When the recoil ejection of Zn from the surface of bare amorphous InGaZnO4 (outward normal impulse on the zinc atom, bound to the surface via 3 oxygen neighbors and recessed 1.55 Å from the highest atom, recoil energy 11.84 eV, one trajectory in a 1.16 nm² cell at 0 K) is calculated with r2SCAN molecular dynamics (remark: a learned potential made the glass), the height gained by the zinc atom after 8.98 fs is 0.53 Å, the height gained by the zinc atom after 18.62 fs is 1.06 Å, the height gained by the zinc atom after 27.28 fs is 1.50 Å, the height gained by the zinc atom after 38.97 fs is 2.03 Å, the height gained by the zinc atom after 52.67 fs is 2.56 Å and the height gained by the zinc atom after 68.83 fs is 3.09 Å. When a surface Al atom (bonded to 9 Al, and to Si of the adsorbate; 0.1 Å above the adsorbate-free surface's top heavy atom) beside intact adsorbed Si2Cl6 on clean Al(111) (surface coverage 0.91 nm⁻²) is calculated with r2SCAN+rVV10 (remark: partly dissociated, with a bond stretched by over 18%; at best metastable, as a reacted form is lower), the shortest Al–Al bond is 2.84 Å, the maximum Al–Al bond length is 2.89 Å and the bond length between surface Al and adsorbate Si is 2.49 Å. When a Si vacancy near the interface of nitrided SiO2 on Si0.75Ge0.25(110) strained to Si (8.5 Å into Si0.75Ge0.25 from interface no. 1, site having 3 Ge and 1 Si atoms as bonding partners) is calculated with r2SCAN (remark: one site in one model; one charge is only metastable; the same calculation in HSE06 missed its lab check), the +2/+1 trap level above the Si0.75Ge0.25 valence band edge is -0.39 eV, the +1/0 trap level above the Si0.75Ge0.25 valence band edge is -0.21 eV, the -1/-2 trap level above the Si0.75Ge0.25 valence band edge is 0.58 eV and the -2/-3 trap level above the Si0.75Ge0.25 valence band edge is 0.89 eV. When the reaction Si-C + CH3OH → Si-OCH3 + H-C of one molecule with one Si-C bond in organosilicate glass (SiCOH) with 25% of its bridges as Si-CH2-Si (Si32C16O48H32 model) (for one representative 1.88 Å Si–C bond, attacked Si coordinated by 2 O and 2 C, leaving C by 2 H and 2 Si, at 107°, 108° and 118° to the breaking bond) is calculated with rev-vdW-DF2 on r2SCAN+rVV10 geometries (remark: the same calculation in r2SCAN+rVV10 missed its lab check on reaction energies; the glass is a bond-switching model), the energy of the product minus that of the free molecule plus the empty glass is -0.37 eV. When the surface reaction CH2N* → CH2* + N* over η2-CuAl(001) (Al/Cu termination, b < c < a setting) is calculated with RPBE//rev-vdW-DF2 (remark: not checked against measurements), the reaction energy at infinite separation of the adsorbed species is 0.25 eV. When a surface O atom (bonded to Hf, and to Si of the adsorbate; accepting an H bond from O; level with the adsorbate-free surface's top heavy atom) beside reacted SiMe2Cl2 (split into C2H6ClSi (on O) and Cl (on Hf)) on amorphous HfO2 bearing 6.7 OH groups per square nanometer (surface coverage 0.84 nm⁻²) is calculated with r2SCAN ΔSCF on r2SCAN+rVV10 geometries (remark: its lab check passed, but had no case like this; one small patch, and a learned potential made the glass; other products may be lower), the O 1s binding energy (referenced to the vacuum level of the adsorbate-free surface, calibrated to one measured line) is 535.54 eV, the O 1s core-level shift with respect to the substrate line is 1.19 eV, the initial-state term of ΔEB(O 1s) relative to the substrate line is 0.36 eV and the final-state contribution to the O 1s core-level shift relative to the substrate peak is 0.83 eV. We ran PBEsol on the band of the O-H stretch of hydrogen-bonded OH bonded to two Al (the lower in wavenumber of 2 such; one mode per cell) at the reacting site before the step O-H* + O-Hf(OH)3* → (O)2Hf(OH)2* + H2O (earlier: HfCl4 binds at O-H and loses Cl as HCl, then H2O replaces the grafted group's Cl with OH, releasing HCl (three times)) on hydroxylated α-Al2O3(0001) surface with 15.3 bridging OH groups per nm² (lateral cell size 1.4 nm²) (remark: such values missed their lab check in r2SCAN+rVV10) and found that its wave number (harmonic) is 3312 cm-1. When an O atom (bonded to 3 In; 3.24 Å from the defect) at an O vacancy holding two H (charge +2; as one H on metal and a hydroxyl; the missing O was bonded to 2 In and 1 Ga; nearest metals In at 2.0 Å, In at 2.1 Å, Ga at 2.8 Å, Ga at 3.0 Å and Ga at 3.4 Å) in amorphous In-Ga-Zn-O (In:Ga:Zn = 3:2:1) is calculated with LAK on r2SCAN geometries (remark: such values missed their lab check; a learned potential made the glass), the ¹⁷O quadrupolar coupling constant C_Q is 3.46 MHz. When the breaking of the Si-O bond in a cluster model of SiO2, Si(OH)3-OSi(OH)3, on reaction with H3PO4 in the aqueous phase (4 extra explicit H2O, [etchant] = 1 M, associative alternative to the lowest pathway found) is calculated with PBE0-D3(BJ)/SMD//B3LYP-D4 (remark: this method missed its lab check), the Gibbs free energy barrier at 25 °C (largest rise from the reactants or any preceding minimum) is 64.7 kJ mol⁻¹. When a free-standing 1.13 nm thick (100) film of HfN (Fm-3m) (5 atomic layers) is calculated with PBEsol on rescaled r2SCAN geometries (remark: this method missed its lab check on elements' work functions), the work function Φ is 2.36 eV. We ran HISS on a dangling bond of Ge3≡Ge• type near the Ge(111)/GeO2 interface (0.8 Å from interface 2 on the Ge side) (remark: one site in one model; the same calculation in HSE06 failed its lab check on Si and SiC) and found that its effective correlation energy U_eff at charge state 0 is 0.55 eV. We ran r2SCAN on ZnSe (F-43m) with Br on 6.25% of the Se sites (1.4×10²¹ cm⁻³) (periodic array of neutral dopants, at the undoped r2SCAN lattice, no spin-orbit coupling) (remark: not checked against measurements) and found that its valence-band shift ΔEv relative to the undoped crystal, aligned at the host cores is -0.117 eV, its spectral weight retained by the valence band edge is 95 %, its Br character of the VBM is 1.7 %, its CBM energy of the doped crystal relative to the pristine CBM, after alignment at the host cores is -0.118 eV, its unfolded spectral weight of the conduction band minimum is 99 % and its Br share of the CB edge is 2.1 %. We ran r2SCAN on WC (P-6m2) (WC-type structure, under a constant hydrostatic tension of 2 GPa, in tension along [2-1-10], other stresses relaxed, stress and strain counted from the hydrostatic state) and found that its transverse strain ε⊥ orthogonal to [0001] and the load under an applied tensile strain of 1% is -0.3 %, its transverse strain ε⊥ orthogonal to [0001] and the load under an applied tensile strain of 2.5% is -0.8 %, its transverse strain ε⊥ orthogonal to [0001] and the load under an applied tensile strain of 5% is -1.5 %, its transverse strain ε⊥ orthogonal to [0001] and the load under an applied tensile strain of 7.5% is -2.2 %, its transverse strain ε⊥ orthogonal to [0001] and the load under an applied tensile strain of 10% is -2.8 % and its transverse strain ε⊥ orthogonal to [0001] and the load under an applied tensile strain of 12.5% is -3.6 %. When Ti at the coincidence interface of Mo(110) with Ti(0001) (one solute per 1.05 nm² of interface, lattice-matched at 15:14 surface cells with a 0.4° twist, mismatch strain of 1.4% and -0.6% taken up by Ti) is calculated with r2SCAN (remark: not checked against measurements; an idealized interface, with no sites tried inside the Ti; the partner has distorted; a lower, rearranged form isn't counted; the host has moments that may be an artifact), the E(solute on Ti fracture surface) − E(substitutional solute in bulk Mo) is 1.54 eV. We ran DD-r2SCAN on N on O's site next to a vacancy of O in rhombohedral LaAlO3 (R-3c) (in its lowest form at each charge) (remark: rough, as the host's stress is far from linear; not checked against measurements) and found that its defect relaxation volume in charge state +1 at EF = E_VBM is 1.5 Å³, its relaxation volume in charge state +1 with the Fermi level at the conduction band minimum is 0.1 Å³, its formation energy shift per percent of tensile biaxial (001) strain, q = +1, at EF = EV is 4 meV/%, its strain derivative of the defect formation energy for uniaxial stress along [100] (tensile strain positive), charge state +1, EF at the VBM, minimum over defect orientations is -64 meV/% and its maximum strain derivative of the defect formation energy over orientations, uniaxial tension along [100], charge state +1, Fermi level at the VBM is 43 meV/%. We ran r2SCAN+rVV10 on rescaled r2SCAN geometries on the bound I–vacancy pair, with the vacancy on the Ir site, in orthorhombic IrSi (Pnma, #62) (6 Si and 4 Ir around the I atom, energy to form the vacancy counted, I2 gas as the I source, removed Ir placed in a pure Ir reservoir) (remark: not checked against measurements) and found that its solution energy without ZPE correction is 5.47 eV and its impurity solution energy after r2SCAN zero-point correction is 5.49 eV. We ran RPBE//rev-vdW-DF2 on the reaction NiCp(NO)* → Ni(Cp)* + NO* on Ni-terminated δ-Ni2Si(100) (axes b < a < c) precovered with 22.9 Ni per nm² (1.05 nm² cell) (remark: the barrier may be too high, as the path starts above the reactants' lowest state; the program warned about an electronic state; only an estimate, as no saddle converged) and found that its ETS − EIS, with the adsorbed reactant as initial state is 0.67 eV, its energy of the activated complex relative to the reactant in the gas phase is -1.16 eV and its transition-state energy relative to that on the clean surface, both referenced to the gas phase is -0.27 eV. We ran HSE06 ΔSCF on r2SCAN+rVV10 geometries on a C atom (bonded to 3 H and Ga; one of 2 alike) of intact adsorbed GaMe3 on clean monoclinic ZrO2(-111) surface (surface coverage 0.75 nm⁻²) (remark: its lab check passed, but had no case like this) and found that its C 1s binding energy (referenced to the vacuum level of the adsorbate-free surface, calibrated to one measured line) is 288.57 eV. When a freestanding 1.89 nm (110) film of orthorhombic HfSi2 (Cmcm, #63) (atomic layers: 32, termination: Si on both faces, as-cut spacing to next Si layer: 0.38 Å) is calculated with r2SCAN, the DOS at EF is 0.251 states/(eV atom). We ran r2SCAN-D4/SMD//B3LYP-D4 on the aqueous reaction of H3PO4 plus H3O⁺ with B(OH)F-OSi(OH)3 (a cluster representing borosilicate glass) that breaks the B-O bond (associative alternative to the most favorable pathway found, 1 M etchant as a preformed complex, 3 added explicit waters) (remark: this method missed its lab check) and found that its Gibbs free energy barrier at 25 °C (largest rise from the reactants or any preceding minimum) is 52.8 kJ mol⁻¹. We ran PW6B95-D3(BJ)//ωB97X-D3(BJ) on the complex of RhClF5 with BCl2F formed when RhF6 and BCl3 exchange ligands in the gas phase (2S + 1 = 4) (remark: not checked against measurements) and found that its enthalpy minus the summed enthalpies of the isolated reactants, all at 298 K is -235.6 kJ mol⁻¹. We ran r2SCAN on an O atom (bonded to 1 In and 3 Zn; 2.74 Å from the defect) at interstitial H (charge -1; as H on metal; nearest metals In at 1.9 Å, In at 2.0 Å, In at 2.2 Å, In at 3.0 Å and Zn at 3.3 Å) in amorphous indium-zinc oxide (2:1 In:Zn) (remark: not checked against measurements; a learned potential made the glass; usually not the lowest form at this charge; includes a lasting rearrangement of the glass; without the cell's charged background, about 0.2 eV higher per unit of positive charge; with the core hole its sign may differ) and found that its ΔEB(O 1s, initial state) with respect to the pristine-film O average is 0.16 eV and its initial-state oxygen 1s core-electron binding energy minus that of the same atom without the defect is -0.01 eV. When substitutional silver on an zirconium site in a-ZrB2 (mean of the per-site values) is calculated with RPBE on r2SCAN geometries (remark: not checked against measurements; a learned potential made the glass; some hops differ from the host atom's; sites were chosen for an easy hop of the host's atom), the vacancy binding energy, Eb, with a neighbouring Zr vacancy (positive if attractive) is 0.32 eV. We ran r2SCAN+rVV10 on a C atom (in a molecule with no bond to the surface; bonded to H, 2 C and Mo; one of 12 alike) of intact adsorbed Mo(C6H6)2 on α-cristobalite SiO2 (101) with silanol number αOH = 4.9 nm⁻² (single silanols) (surface coverage 0.61 nm⁻²) and found that its C–H bond length is 1.08 Å, its shortest C–C bond is 1.41 Å, its maximum C–C bond length is 1.42 Å, its C–Mo bond length is 2.29 Å and its height relative to the topmost heavy atom of the surface before adsorption is 3.8 Å. When Al(CH3)3 adsorbed on Cl-precovered Mo(110) with 8.0 Cl atoms per nm² (simulation cell of 1.12 nm² in the surface plane) is calculated with optB88-vdW//rev-vdW-DF2 (remark: a rough estimate, and no saddle; the path's top lies elsewhere), the energy barrier for the molecule to penetrate the adlayer, relative to the gas phase is 0.29 eV. We ran RPBE//r2SCAN+rVV10 on diamond(100)-(2×1), with one H on each dimer atom, after adsorbing 7.9 O per nm² (lateral cell area of 1.01 nm²) (remark: r2SCAN+rVV10 missed its lab check on level shifts) and found that its shift of the vacuum level from the unmodified surface, relative to the potential deep in the slab is 0.93 eV. When the reactant complex of the gas-phase insertion Ru(CH3)Cp(CO)2 + SiCl2 → Ru(SiCl2CH3)Cp(CO)2 (spin multiplicity 1) is calculated with ωB97M-V//ωB97X-D3(BJ) (remark: not checked against measurements), the enthalpy minus the summed enthalpies of the isolated reactants, all at 298 K is -27.2 kJ mol⁻¹. We ran HSE06 on r2SCAN geometries on an O atom (bonded to 2 In and 2 Zn; 3.43 Å from the defect) at an O vacancy holding one H (charge +1; as H on metal; the missing O was bonded to 4 Zn; nearest metals Zn at 1.9 Å, Zn at 2.0 Å, Zn at 2.1 Å, Zn at 2.1 Å and Zn at 3.5 Å) in amorphous indium-zinc oxide (1:5 In:Zn) (remark: such values missed their lab check; a learned potential made the glass) and found that its ¹⁷O quadrupolar coupling constant C_Q is 1.55 MHz. When a C atom (bonded to 2 H and 2 C; 2.9 Å above the adsorbate-free surface's top heavy atom) of intact adsorbed Ru(EtCp)2 on bare cubic TaN(100), distorted (coverage 0.65 per nm²) is calculated with r2SCAN ΔSCF on r2SCAN+rVV10 geometries (remark: not checked against measurements; the thin slab distorts; the surface is metastable, as it has a lower form; a lower magnetic state wasn't used; partly dissociated, with a bond stretched by over 18%; the slab is probably too thin, so it may be 0.4 eV off; a bond of the surface opens), the core-level C 1s binding-energy shift (relative to C bonded to 2 H and 2 C in gaseous Ru(EtCp)2, after adding the adsorbate-free surface's work function) is -1.62 eV, the initial-state part of the C 1s shift (relative to C bonded to 2 H and 2 C in gaseous Ru(EtCp)2, after adding the adsorbate-free surface's work function) is 0.19 eV and the final-state (screening) part of the C 1s shift (relative to C bonded to 2 H and 2 C in gaseous Ru(EtCp)2, after adding the adsorbate-free surface's work function) is -1.81 eV. When CH3CH2OH on ruthenium(0001) with a Me-amd precoverage of 3.1 per nm² (1.59 nm² cell, Me-amd: N,N'-dimethylacetamidinate) is calculated with rev-vdW-DF2 (remark: this method missed its lab check on clean surfaces), the surface binding energy of the adsorbate, Eb (negative if bound) is -0.45 eV. We ran r2SCAN on one impact of a neutral 50 eV Ar atom on bare Ge(100) p(2x2) slab with tilted dimers (0° incidence, line of flight 0.78 Å from Ge located 3.0 Å under the top and 1.28 Å from Ge located 4.4 Å under the top, surface temperature 0 K, at the frame of greatest force on the projectile) (remark: not checked against measurements; one trajectory, not a mean) and found that its potential energy change ΔE_pot from the resting slab and far-off projectile is 24.03 eV. When K at the Y position in cubic Y2O3 (Ia-3, #206) (lattice site of multiplicity 8 and Wyckoff letter a, bonded to 6 O, bond lengths averaging 2.28 Å) is calculated with DD-RSH-CAM (remark: a charge may not be stable; the host's gap may be too wide), the (0/1-) defect level above the top of the valence band is 2.24 eV, the (0/1-) defect level below the bottom of the conduction band is 4.84 eV, the (1-/2-) defect level above the top of the valence band is 2.46 eV and the (1-/2-) defect level below the bottom of the conduction band is 4.62 eV.